Computed values

At the LDA level, ordered Cs₂PbSn₀.₅Ge₀.₅I₆ [Pm] shows an electron effective mass of 0.49 m_e.
According to PBEsol, Na₂S [Pnma] has a lattice constant a of 7.077 Å, a lattice constant b of 4.279 Å and a lattice constant c of 8.339 Å.
At the WC level, the V₂CP MAX phase (112̄0) surface [P6₃/mmc] (4.6 Å thick layer) (remark: doubtful: it includes the strain energy of another functional's geometry) shows a surface energy of 2.89 J/m2.
According to PBEsol, the monoclinic CuF₂ (010) surface (11.6 Å thick layer) has a surface energy of 0.52 J/m2.